## Fe_6 cluster on monolayer MoTe₂, lowest-lying isomer found, unreacted with the support
r2SCAN+rVV10 results
remark: this method missed its lab check; a larger cell may hold a lower, longer shape; rests on an intact structure that is metastable against reacting with the surface
energy cost of dividing into two surface-bound clusters with 4 and 2 atoms: 2.23 eV
energy cost of dividing into two surface-bound clusters with 3 and 3 atoms: 1.53 eV